Computed values

When Fe migration by the interstitial mechanism in Ni3Si (Pm-3m) is calculated with DFT (r2SCAN), the net Bader charge of the Fe atom in the transition state is 0.05 e, the magnetic moment of Fe at the transition state is 2.40 μ_B, the relaxation volume at the saddle point is 21.4 Å^3, the minimum Fe-Ni distance at the transition state is 2.07 Å and the minimum Fe-Si distance at the transition state is 2.25 Å. We ran DFT (r2SCAN) on an extra Fe atom in fluorosilicate glass (SiOF) with 7% F (total cell charge 0, mean over cells of the lowest-energy site) (remark: the glass is a bond-switching model) and found that its q_Bader(Fe) is 1.07 e and its net spin moment is 4 μ_B. We ran DFT (r2SCAN) on Fe diffusion via vacancies in ZrN (zirconium(III) nitride) (Fm-3m, #225) (on the Zr sublattice, in a pair with one Zr vacancy) and found that its net Bader charge of the Fe atom in the transition state is 0.74 e, its magnetic moment of Fe at the transition state is 2.70 μ_B, its relaxation volume at the saddle point is 0.2 Å^3 and its minimum Fe-N distance at the transition state is 2.04 Å.